Computed values

4H-silicon carbide (P6₃mc, No. 186), N-O pair (N_C–O_C), 4H structure, charge state +1, at the carbon site coordinated by 4 silicon atoms at 1.89 Å
functional: r²SCAN
Bader charge of one Si atom 3.7 Å from the defect center: 2.09 e
Bader charge of one C atom 3.7 Å from the defect center: -2.74 e
Bader charge of one C atom 3.8 Å from the defect center: -2.73 e
avg. Bader charge (2 C sites, 4.1 Å from defect center): -2.73 e
Bader charge of one C atom 4.4 Å from the defect center: -2.74 e
Bader charge of one C atom 4.8 Å from the defect center: -2.67 e

amorphous Si2N2O with 1.7 NH2, 3.4 OH and 3.4 NH per nm², surface Si atom (bonded to O and 2 N, and to O of the adsorbate; 2.1 Å below the adsorbate-free surface's top heavy atom) beside reacted MeCHO (turned into C2H6NO (with NH2 from the slab, on Si)), coverage 0.85 per nm²
functional: r²SCAN on r²SCAN+rVV10 geometries
remark: one small patch, and a learned potential made the glass; the surface is metastable, as it has a lower form; other products may be lower
net Bader charge of the silicon atom in the ground state: 3.14 e
atoms-in-molecules (AIM) charge on Si with the core vacancy present and its charge counted: 3.18 e

Cl-terminated α-cristobalite SiO₂(101) (4.9 Cl/nm²), surface Si atom (bonded to 3 O and Cl; 1.9 Å below the surface's top heavy atom; one of 4 alike)
functional: r²SCAN on r²SCAN+rVV10 geometries
net Bader charge of the silicon atom in the ground state: 3.17 e
atoms-in-molecules (AIM) charge on Si with the core vacancy present and its charge counted: 3.25 e

germanium-I, N-Si pair (N_Ge–Si_Ge), at the measured lattice, charge -1, atom: Si with 1 N at 1.77 Å and 3 Ge at 2.40 to 2.50 Å, part of the defect
functional: r²SCAN
net Bader charge on Si in the ground state: 1.10 e

Nb (Im-3m), Si migration by the vacancy mechanism, on Nb's site, paired with a vacancy of Nb
functional: r²SCAN
Bader charge on Si at the saddle point: -0.98 e
m_Si at the TS: 0.0 μB
saddle-point relaxation volume: -11.4 Å³
closest Si-Nb contact in the saddle-point configuration: 2.72 Å

clean Si(100)-p(2×2) with buckled dimers, surface Si atom (bonded to 3 Si, and to O of the adsorbate; 0.4 Å below the adsorbate-free surface's top heavy atom) beside intact adsorbed Mo(CO)6, coverage 0.85 × 10¹⁴ cm⁻²
functional: r²SCAN on r²SCAN+rVV10 geometries
remark: at best metastable, as a reacted form is lower
net Bader charge of the silicon atom in the ground state: 0.15 e
atoms-in-molecules (AIM) charge on Si with the core vacancy present and its charge counted: -0.60 e

TiSi₂(001) (Strukturbericht C54, clean surface), surface Si atom (bonded to 2 Si and 2 Ti, and to O of the adsorbate; 0.1 Å below the adsorbate-free surface's top heavy atom) beside reacted O2 (split into 2 × O (on Si and Ti)), coverage 0.64 × 10¹⁴ cm⁻²
functional: r²SCAN on r²SCAN+rVV10 geometries
remark: the thin slab distorts; the surface is metastable, as it has a lower form; other products may be lower
net Bader charge of the silicon atom in the ground state: 0.32 e
atoms-in-molecules (AIM) charge on Si with the core vacancy present and its charge counted: -0.33 e

beta-silicon nitride (P6₃/m, No. 176), C-C pair (C_N–C_Si), charge -3, on the N site with 3 Si at 1.73 to 1.74 Å, atom: Si with 3 N at 1.72 to 1.75 Å and 1 C at 1.81 Å, 1.8 Å from the defect
functional: r²SCAN
net Bader charge on Si in the ground state: 2.99 e
defect-induced change in the Bader charge on silicon: -0.09 e

bare NiSi(010), in the setting Pnma, whose b is the shortest axis, surface Si atom (bonded to 4 Ni and Si, and to C of the adsorbate; 0.1 Å above the adsorbate-free surface's top heavy atom) beside intact adsorbed CF, coverage 0.89 per nm²
functional: r²SCAN on r²SCAN+rVV10 geometries
remark: the thin slab distorts; the surface is metastable, as it has a lower form; a bond of the surface opens
net Bader charge of the silicon atom in the ground state: 1.00 e
atoms-in-molecules (AIM) charge on Si with the core vacancy present and its charge counted: 0.10 e

tantalum (Im3̄m, No. 229), Si solute atom at an Ta lattice site, coherent TB on (112),, after a lateral shift from the ideal structure
functional: r²SCAN
QTAIM charge of Si in the site adjacent to the fault plane: -1.11 e
nearest-neighbour distance of Si at the site closest to the fault plane: 2.78 Å
net atomic charge of Si from Bader analysis, far from the fault: -1.13 e
nearest-neighbor distance of Si far from the fault: 2.837 Å
relaxation volume at a bulk-like site far from the fault plane: -5.0 Å³

rutile GeO2 (P42/mnm), Si on Ge's site next to a vacancy of O, charge 0, atom: Si with 5 O at 1.67 to 1.76 Å, part of the defect
functional: r²SCAN
remark: the vacancy's electrons may be shared out unevenly
net Bader charge on Si in the ground state: 3.20 e

gallium antimonide (F4̄3m, No. 216), Si solute atom at an Sb lattice site, coherent TB on (111),, rotation twin, q = -1
functional: r²SCAN
QTAIM charge of Si in the site adjacent to the fault plane: -0.18 e
nearest-neighbour distance of Si at the site closest to the fault plane: 2.427 Å
net atomic charge of Si from Bader analysis, far from the fault: -0.17 e
nearest-neighbor distance of Si far from the fault: 2.426 Å

zinc-blende gallium arsenide, Si-H pair (Si_Ga–Hᵢ), charge 0, atom: Si with 1 H at 1.53 Å and 4 As at 2.39 to 2.80 Å, part of the defect
functional: r²SCAN
net Bader charge on Si in the ground state: 1.55 e

ruthenium (P6₃/mmc, No. 194), Si diffusing by the vacancy mechanism, on the Ru sublattice, in a pair with one Ru vacancy
functional: r²SCAN
Bader charge on Si at the saddle point: 0.63 e
m_Si at the TS: 0.0 μB
saddle-point relaxation volume: -3.2 Å³
closest Si-Ru contact in the saddle-point configuration: 2.32 Å

aluminum (Fm3̄m, No. 225), brittle cleavage along a (111) sheet of Si solutes occupying Al lattice sites, 3.63 Si atoms/nm² (1 per 4 primitive in-plane cells), charge-neutral supercell, cleavage plane between atomic layers 2.30 Å apart, Si in the crystal prior to cleavage
functional: r²SCAN
partial charge on silicon from Bader analysis: -1.67 e
nearest Si–Al separation: 2.789 Å
length increase ΔL perpendicular to the sheet: -0.08 Å

hydroxylated monoclinic HfO₂ (1̄11) facet with 2.3 terminal OH and 2.3 μ-OH groups per nm², Si atom (bonded to 3 O and C, and to O of the surface) of intact adsorbed SiPh(OMe)3, coverage 0.76 × 10¹⁴ cm⁻²
functional: r²SCAN on r²SCAN+rVV10 geometries
net Bader charge of the silicon atom in the ground state: 3.10 e
atoms-in-molecules (AIM) charge on Si with the core vacancy present and its charge counted: 2.88 e
number of electrons gained by the adsorbate on core-hole formation from Bader analysis, which overestimates the charge transfer: 0.27

gaseous bis(bis(trimethylsilyl)amido)germanium (Ge(hmds)2), Si atom (bonded to N and 3 C; one of 4 alike), isolated molecule
functional: r²SCAN on r²SCAN+rVV10 geometries
net Bader charge of the silicon atom in the ground state: 2.87 e
atoms-in-molecules (AIM) charge on Si with the core vacancy present and its charge counted: 2.15 e

pristine CoSi₂(111) terminated by a complete Si–Co–Si triple layer, surface Si atom (bonded to 3 Co and 2 Si, and to N of the adsorbate; level with the adsorbate-free surface's top heavy atom) beside reacted SiH(NMe2)3 (split into C6H18N3Si (on Co and Si) and H (on Co)), coverage 0.91 × 10¹⁴ cm⁻²
functional: r²SCAN on r²SCAN+rVV10 geometries
remark: other products may be lower
net Bader charge of the silicon atom in the ground state: 0.91 e
atoms-in-molecules (AIM) charge on Si with the core vacancy present and its charge counted: 0.01 e

bare α-Al2O3(0001), Si atom (bonded to 3 H and N; one of 2 alike) of intact adsorbed trisilylamine, coverage 0.73 per nm²
functional: r²SCAN on r²SCAN+rVV10 geometries
remark: at best metastable, as a reacted form is lower
net Bader charge of the silicon atom in the ground state: 2.73 e
atoms-in-molecules (AIM) charge on Si with the core vacancy present and its charge counted: 2.01 e
number of electrons gained by the adsorbate on core-hole formation from Bader analysis, which overestimates the charge transfer: 0.12

bare Mo(110), Si atom (bonded to C and 3 Cl) of intact adsorbed Si(nPr)Cl3, coverage 0.89 per nm²
functional: r²SCAN on r²SCAN+rVV10 geometries
remark: at best metastable, as a reacted form is lower
net Bader charge of the silicon atom in the ground state: 2.79 e
atoms-in-molecules (AIM) charge on Si with the core vacancy present and its charge counted: 1.78 e
number of electrons gained by the adsorbate on core-hole formation from Bader analysis, which overestimates the charge transfer: 0.81

amorphous InGaZnO₄ surface at a coverage of 6.9 OH per nm², Si atom (bonded to 3 Cl and Si, and to 2 O of the surface) of intact adsorbed Si2Cl6, coverage 0.86 × 10¹⁴ cm⁻²
functional: r²SCAN on r²SCAN+rVV10 geometries
remark: one small patch, and a learned potential made the glass; the surface is metastable, as it has a lower form; at best metastable, as a reacted form is lower; a bond of the surface opens
net Bader charge of the silicon atom in the ground state: 2.73 e
atoms-in-molecules (AIM) charge on Si with the core vacancy present and its charge counted: 1.89 e
number of electrons gained by the adsorbate on core-hole formation from Bader analysis, which overestimates the charge transfer: 0.38